Computed values

Calculations on a substitutional Sn impurity at the Hf site in hafnon (hafnium orthosilicate) with r²SCAN with HSE06 band edges (remark: such peaks were too low in GaN) yield a vertical emission energy for radiative hole capture by the -2 state of 3.90 eV.
With r²SCAN with HSE06 band edges, we obtain for a substitutional P impurity at the Cu site in copper(I) oxide (space group Pn3̄m) (remark: such peaks were too low in GaN) an emission peak energy for radiative electron capture in charge state +2 of 1.59 eV.
With r²SCAN with HSE06 band edges, we obtain for Ag on Ga's site in CuAu-ordered GaAlAs2 (space group P-4m2) (an ordered alloy) (remark: such peaks were too low in GaN) an emission peak energy for radiative electron capture in charge state -1 of 0.82 eV.
With r²SCAN+rVV10 with HSE06 band edges, we obtain for an As interstitial defect in 2H-molybdenum diselenide (remark: a lower state may be missing; such peaks were too low in GaN) an emission peak energy for radiative electron capture in charge state +2 of 0.96 eV.
With r²SCAN with HSE06 band edges, we obtain for Ti on Zr's site in HfZrO4 (space group P21) (an ordered alloy) (remark: such peaks were too low in GaN; this method missed its lab check on levels) a vertical emission energy for radiative hole capture by the -1 state of 3.12 eV.
Calculations on interstitial C in HfO2 (space group Pca21) with r²SCAN with HSE06 band edges (remark: a lower state may be missing; a charge may not be stable; such peaks were too low in GaN) yield a vertical emission energy for radiative hole capture by the +1 state of 1.59 eV.
With r²SCAN+rVV10 with HSE06 band edges, we obtain for interstitial C in wurtzite CdSe (space group P63mc) (remark: a lower state may be missing; such peaks were too low in GaN) a vertical emission energy for radiative hole capture by the 0 state of 0.60 eV.
Calculations on a substitutional Ru impurity at the Ga site in gallium(III) nitride with r²SCAN with HSE06 band edges + a polaron self-interaction correction (remark: such peaks were too low in GaN) yield a vertical emission energy for radiative hole capture by the 0 state of 1.81 eV.
With r²SCAN+rVV10 with HSE06 band edges, we obtain for interstitial Al in ZnTe (space group F-43m) (remark: a lower state may be missing; the guest may have taken a host atom's site; such peaks were too low in GaN) an emission peak energy for radiative electron capture in charge state +2 of 1.46 eV.
With r²SCAN+rVV10 with HSE06 band edges, we obtain for a substitutional Co impurity at the Ge site in alpha-germanium monotelluride (remark: such peaks were too low in GaN; this method missed its lab check on levels) a vertical emission energy for radiative hole capture by the -3 state of 0.32 eV.
Calculations on interstitial Ti in zinc-blende InP (space group F-43m) with r²SCAN+rVV10 with HSE06 band edges (remark: a lower state may be missing; an unsure finite-size correction; such peaks were too low in GaN) yield an emission peak energy for radiative electron capture in charge state +3 of 0.75 eV.
Calculations on C on W's site in 2H-WSe2 (space group P63/mmc) with r²SCAN+rVV10 with HSE06 band edges (remark: such peaks were too low in GaN) yield an emission peak energy for radiative electron capture in charge state 0 of 0.74 eV.
With r²SCAN with HSE06 band edges, we obtain for a Cl interstitial defect in magnesium aluminum oxide spinel (space group Fd3̄m) (remark: a lower state may be missing; not converged with the cell's size; the guest may have taken a host atom's site; such peaks were too low in GaN) a vertical emission energy for radiative hole capture by the -1 state of 2.28 eV.
With r²SCAN+rVV10 with HSE06 band edges, we obtain for a substitutional Ti impurity at the In site in ordered In₀.₇₅Al₀.₂₅As (space group P4̄3m) (chemically ordered alloy) (remark: such peaks were too low in GaN; this method missed its lab check on levels) a vertical emission energy for radiative hole capture by the 0 state of 0.57 eV.
With r²SCAN with HSE06 band edges, we obtain for a substitutional P impurity at the F site in cubic calcium fluoride (remark: such peaks were too low in GaN) an emission peak energy for radiative electron capture in charge state +2 of 1.94 eV.
With r²SCAN with HSE06 band edges, we obtain for Ni on Be's site in wurtzite BeO (space group P63mc) (remark: such peaks were too low in GaN; this method missed its lab check on levels) a vertical emission energy for radiative hole capture by the -1 state of 4.67 eV.
With r²SCAN with HSE06 band edges, we obtain for a Pd interstitial defect in sapphire (aluminum oxide) (remark: a lower state may be missing; such peaks were too low in GaN) a vertical emission energy for radiative hole capture by the 0 state of 2.53 eV.
With r²SCAN with HSE06 band edges, we obtain for I on C's site in 3C-SiC (space group F-43m) (remark: an unsure finite-size correction; such peaks were too low in GaN) a vertical emission energy for radiative hole capture by the +2 state of 1.27 eV.
Calculations on a Mg interstitial defect in cubic diamond (carbon) with r²SCAN with HSE06 band edges (remark: the carriers may be the host's own; a lower state may be missing; an unsure finite-size correction; such peaks were too low in GaN) yield an emission peak energy for radiative electron capture in charge state +2 of 1.81 eV.
Calculations on a substitutional Cl impurity at the O site in LiNbO3-type lithium tantalate with r²SCAN with HSE06 band edges + a polaron self-interaction correction (remark: such peaks were too low in GaN; this method missed its lab check on levels) yield a vertical emission energy for radiative hole capture by the 0 state of 4.05 eV.
Calculations on a substitutional B impurity at the N site in aluminum nitride with r²SCAN with HSE06 band edges (remark: such peaks were too low in GaN) yield a vertical emission energy for radiative hole capture by the -1 state of 2.26 eV.
Calculations on Sn on Se's site in cristobalite-like GeSe2 (space group I-42d) with r²SCAN+rVV10 with HSE06 band edges (remark: such peaks were too low in GaN) yield an emission peak energy for radiative electron capture in charge state +2 of 1.04 eV.
With r²SCAN with HSE06 band edges + a polaron self-interaction correction, we obtain for a substitutional In impurity at the Ge site in tetragonal germania (remark: such peaks were too low in GaN; this method missed its lab check on levels) an emission peak energy for radiative electron capture in charge state 0 of 2.04 eV.
Calculations on a substitutional Ru impurity at the Ti site in tausonite (STO) with r²SCAN with HSE06 band edges (remark: a charge may not be stable; such peaks were too low in GaN) yield a vertical emission energy for radiative hole capture by the 0 state of 1.41 eV.